DFT results

zirconium nickel boride (ZrNi₃B) (Pm3̄m, #221)
functional: HSE06
remark: without LO-TO splitting
ω_max(Γ): 612 cm-1